Si3Ge:S (P-4m2, [S] = 7.5×10²⁰ cm⁻³, 2.08% of Si sites), chemically ordered alloy, supercell of neutral dopants, mm2 dopant site with 2 Si and 2 Ge nearest neighbors, lattice constants from undoped r2SCAN, SOC not included by LAK on r²SCAN geometries (remark: not checked against measurements; another form is close in energy, and other methods may prefer it; its carriers are neither clearly free nor bound) => energy of the conduction valley at 0.33 of the way from Γ to Z relative to the band edge (undoped host) 0.156 eV
β-Si3N4(0001) with NH2 and NH coverages of 6.0 and 6.0 nm⁻², band of the C-O stretch of CO bonded to Ru (the lower in wavenumber of 2 such; one mode per cell) at the reacting site after the step Ru(chd)(CO)3 → Ru(chd)(CO)2* + CO (chd = 1,3-cyclohexadiene), computational cell 1.5 nm² in area by DFT (PBEsol) (remark: not checked against measurements; the product may have lower forms) => infrared intensity (per cell, field normal to the surface) 1.7 km/mol
reaction RhF6* → RhF5* + F* on Si-terminated MnP-type RhSi(011) (axes b < a < c) precovered with 3.8 N(CH3)2 per nm², slab area 1.58 × 10⁻¹⁴ cm² per cell by r²SCAN+rVV10//rev-vdW-DF2 (remark: the same calculation in rev-vdW-DF2 missed its lab check on clean surfaces' barriers; the layer rearranges into a higher form than its reference, and a lower one may exist; the clean surface's value is doubtful) => energy of the transition state less that on the clean surface, both relative to the gas -0.47 eV
strontium fluoride (Fm-3m), cleavage on the (111) plane, C1 (fluorite) structure, split across an interplanar gap of 1.67 Å, exposing fluorine on each side by r2SCAN meta-GGA (remark: on a k-mesh that may miss the band edges) => calculated band gap (at a rigid opening of 0.15 Å) 7.54 eV, calculated band gap (at a rigid opening of 0.3 Å) 7.47 eV, calculated band gap (at a rigid opening of 0.41 Å) 7.41 eV, calculated band gap (at a rigid opening of 0.45 Å) 7.39 eV, calculated band gap (at a rigid opening of 0.6 Å) 7.30 eV, calculated band gap (at a rigid opening of 0.8 Å) 7.19 eV